Computed values

amorphous InGaZnO4 of low density (5.53 g/cm³), O atom (neighbours Zn at 2.00 Å (which has 4 O), Zn at 2.06 Å (5 O), Zn at 2.12 Å (4 O), In at 2.17 Å (6 O); 3.56 Å from the defect) at an O vacancy holding one H (charge 0; as H on metal; the missing O was bonded to 1 In, 1 Ga and 2 Zn; nearest metals Ga at 1.9 Å, Zn at 2.0 Å, In at 2.2 Å, Zn at 2.7 Å and Ga at 3.5 Å) by r2SCAN (remark: a learned potential made the glass; it may ionize in a larger cell; this form is never the stable one in HSE06) => atomic s spin population ρs in the PAW sphere 0.011 electrons, p-projected spin density integrated over the atomic PAW sphere 0.049 electrons